Computed values

## Na₂ZnCuF₆ (space group Amm2, No. 38)
PBEsol results
formation energy per atom: -2.24 eV atom⁻¹

## V₃W₂Mo₃ (space group Immm, No. 71), (100) surface, 7.7 Å thick layer
HISS results
vacuum work function: 3.90 eV

## Sc₂AsSb (space group P4/mmm, No. 123), (110) surface, 16.9 Å thick layer
WC results
density of states N(E) averaged over approximately E_F ± 0.2 eV: 0.118 states/eV per atom

## Rb₃Li₂I₅ (space group Immm, No. 71)
HSE06 results
cell parameter a: 4.588 Å
b: 6.263 Å
lattice parameter c: 27.30 Å
crystal density: 3.830 g/cm^3
mean NN distance: 3.198 Å
separation of the closest pair of atoms: 2.784 Å

## HfNi₂Si₂ (space group I4/mmm, No. 139), point defect Li_Si, doped with 25% lithium
HISS results
density of states N(E) averaged over approximately E_F ± 0.4 eV: 0.418 states/eV per atom

## CaMg2La (space group Fm-3m)
PBEsol results
cell parameter a: 7.835 Å

## Hg₃Mg₆SeS₅Te₃ (space group P31m, No. 157)
r2SCAN results
directionally averaged hole effective mass (harmonic mean): 0.252 m0
ΔH_mix relative to HgMg₂Se₂Te (P3m1) and HgMg₂S₂Te (P3m1): -1.476 meV atom⁻¹

## La₂Os₄Ga₃CuC₂ (space group I4mm, No. 107)
PBEsol results
transverse sound velocity v_t of the polycrystalline aggregate: 3.119 km s⁻¹
Θ_D (elastic): 412.3 K

## CoAl₁₁ (space group P-3m1, No. 164), point defect Bᵢ⁰, 48 atoms per supercell
HSE12s results
remark: doubtful
total spin moment m_s of the cell: 6.752 Bohr magnetons

## Hf2PtGa2 (space group C2/m), (001) surface, 8.6 Å film
r2SCAN+SOC results
calculated band gap E_g: 0.00 eV

## NiAlNO (space group P4/nmm)
HSE06 results
remark: doubtful: it includes the strain energy of another functional's geometry
formation energy per atom: -1.22 eV atom⁻¹

## Al₃B₃P₄As₂ (space group P3m1, No. 156), point defect V_As⁰ (4-fold site), 48 atoms per supercell, pure elements as reference
HSE06 results
remark: doubtful: it includes the strain energy of another functional's geometry
defect formation enthalpy ΔH_f: 1.96 eV

## Ta2VO6 (space group P-31m), (11-20) surface, 7.7 Å film
r2SCAN results
maximum site-projected spin moment: 2.211 Bohr magnetons

## CaMgAl₄ (space group F-43m, No. 216), point defect Sr_Ca, sublattice concentration 1/8
PBEsol results
substitution energy E_sub: 0.33 eV

## TiSi3O8 (space group C2), neutral Si interstitial, 24-atom cell
Hartree-Fock results
remark: doubtful
calculated widest band gap in the vicinity of the Fermi level: 8.664 eV

## BaScAuTe3 (space group P21/m), (010) surface, 13.0 Å film
HSEsol results
calculated band gap E_g: 1.64 eV

## 4H-silicon carbide, point defect Na_Si (site 2 of 2), sublattice concentration 1/16
PET-OMat-S+D3(BJ) (machine-learned potential) results
substitution energy E_sub: 6.64 eV

## Cr3Si-type Mo₃Al, point defect Li_Mo, sublattice concentration 1/24
optB88-vdW results
density of states N(E) averaged over approximately E_F ± 0.4 eV: 0.528 states/eV per atom

## Ca₂Pt₂In (space group C2/c, No. 15), (100) surface, 4.8 Å thick layer
optB88-vdW results
remark: doubtful: it includes the strain energy of another functional's geometry
E_surf: 1.06 J m⁻²

## half-Heusler NaCdAs, (110) surface, 4.6 Å thick layer
HISS results
valence band maximum below the vacuum level: 3.88 eV

## CoPt₄Ni₄ (space group I4/mmm, No. 139), (100) surface, 7.9 Å thick layer
HISS results
vacuum work function: 4.36 eV

## Ti₁₀VSb₅ (space group C2, No. 5), neutral vanadium-on-Sb antisite defect (next to 10 Ti), 32 atoms per supercell, pure elements as reference
PBEsol results
defect formation enthalpy ΔH_f: 2.29 eV

## Nb₈As₃P₅ (space group Cmm2, No. 35), point defect As_P⁰ (site 2 of 3), 32 atoms per supercell
r2SCAN results
mean outward displacement of first-shell atoms from the defect site: 0.044 Å
maximum displacement of a host atom from its unrelaxed position: 0.045 Å

## Ta₃Nb₂TiC₆ (space group P1, No. 1), point defect V_Ta⁰ (site 3 of 3), 24 atoms per supercell, pure elements as reference
BEEF-vdW results
remark: doubtful: it includes the strain energy of another functional's geometry
defect formation enthalpy ΔH_f: 5.21 eV